| Crystal | Space group | Method | Remark | Result | measured |
|---|---|---|---|---|---|
| zinc tin diarsenide | Cm, no. 8 | PET-MAD-S 1.6 (machine-learned potential) | - | heat of formation -0.23 eV per atom | ZnSnAs2 (I-42d): formation enthalpy -58.6 kJ/mol |
| Cr3Os | Pm-3n | M06-SX | doubtful: the average over energy may be far from the value at the Fermi level itself, and can even change the other way | D(E) averaged from about 0.2 eV below to about 0.2 eV above E_F 0.672 states/eV per atom | - |